Calculated properties

Cu2Rh5 (space group Immm) by HSE06 -> theoretical band gap 0.0 eV
Pd2Au3In8 (space group Cmmm) by HSE06 -> theoretical band gap 0.0 eV
Cu8Sn(001) (space group I4/mmm), t_film = 3.7 Å by r2SCAN+D3(BJ) -> theoretical band gap 0.0 eV
La6P5S(010) (space group C2/m), t_film = 12.6 Å by HSE06 -> theoretical band gap 0.0 eV